Simulation summary

Q: What does scalar-relativistic CCSD(T) give for an isolated pair of neutral Se and Rh atoms (lowest electronic state found, relative to the separate atoms) (remark: not checked against measurements)?
A: The interatomic potential at 1 Å is 172.1 eV, the interatomic potential at 1.1 Å is 105.1 eV, the interatomic potential at 1.2 Å is 63.99 eV, the interatomic potential at 1.3 Å is 38.61 eV, the interatomic potential at 1.4 Å is 22.57 eV and the interatomic potential at 1.5 Å is 12.43 eV.

Q: What does ωB97X-D3(BJ) give for gaseous SbH2Br⁺ (doublet, rearranged, cation of: bromodihydridoantimony)?
A: The Hirshfeld charge of the antimony atom is 0.55 e, the algebraically smallest Hirshfeld charge of an individual hydrogen atom is -0.01 e, the Hirshfeld charge of the most positive hydrogen atom is 0.17 e, the Hirshfeld charge of the bromine atom is 0.28 e, the Hirshfeld spin population on the Sb atom is 0.94 and the lowest Hirshfeld spin population on a single H atom is 0.00.

Q: What does r2SCAN on r2SCAN+rVV10 geometries give for a surface Si atom (bonded to 3 Si, and to O of the adsorbate; level with the adsorbate-free surface's top heavy atom) beside reacted acetylacetone (enol) (turned into C5H9O2 (with H from the slab, on Si)) on H-terminated Si(111) (one H per top-layer Si atom) (areal coverage of 0.87 per square nanometer) (remark: other products may be lower)?
A: The Bader effective charge of silicon in the ground state is 0.87 e and the q_Bader(Si) with the core hole (hole charge included) is -0.33 e.

Q: What does r2SCAN give for shear displacement of 1/2[1-10] across the (111) slip plane in aluminium arsenide [No. 216] (shuffle plane, p-type with a carrier density of 10×10²⁰ cm⁻³) (remark: not checked against measurements)?
A: The γ_us (normal and lateral relaxation) is 1076 mJ/m² and the fraction of the full slip at which the generalized stacking fault energy peaks, also relaxed laterally is 0.5.

Q: What does B2GP-PLYP-D3(BJ)//ωB97X-D3(BJ) give for the gas-phase dissociative electron attachment e⁻ + TiF2 → TiF⁻ + F (remark: not checked against measurements)?
A: The thermochemical onset at 0 K is 5.54 eV.

Task: estimate the r2SCAN result for a Zn atom (bonded to 4 O; 2.36 Å from the defect) at an O vacancy holding one H (charge -1; as H on metal; the missing O was bonded to 3 Ga; nearest metals Ga at 1.4 Å, In at 2.1 Å, Zn at 2.4 Å, Ga at 3.3 Å and Ga at 3.4 Å) in amorphous In-Ga-Zn-O (In:Ga:Zn = 1:3:2) (remark: such values missed their lab check; a learned potential made the glass; metals trap two of the electrons, and in HSE06 such forms are almost never as stable as charge +1).
Answer: ⁶⁷Zn NQCC (C_Q) -18.3 MHz and EFG asymmetry parameter η 0.54

Task: estimate the r2SCAN ΔSCF result for a Zn atom (neighbours O at 1.93, 1.97, 2.04 and 2.04 Å; nearest metal Zn at 2.97 Å; 3.81 Å from the defect) at an O vacancy (charge +2; the missing O was bonded to 2 Ga and 1 Zn; nearest metals Zn at 2.1 Å, Ga at 2.3 Å, Ga at 2.8 Å, Zn at 3.1 Å and In at 3.1 Å) in amorphous In-Ga-Zn-O (In:Ga:Zn = 2:1:2) (remark: not checked against measurements; a learned potential made the glass; without the cell's charged background, about 0.2 eV higher per unit of positive charge).
Answer: Zn 2p core-level binding energy shift relative to the Zn average in the defect-free film -0.16 eV

Task: estimate the r2SCAN-D4//ωB97X-D3(BJ) result for gaseous AsH2Br (name: bromoarsine) (remark: not checked against measurements).
Answer: adiabatic ionization energy 9.55 eV, EA (adiabatic) 1.21 eV and vertical detachment energy (VDE) of the anion 2.36 eV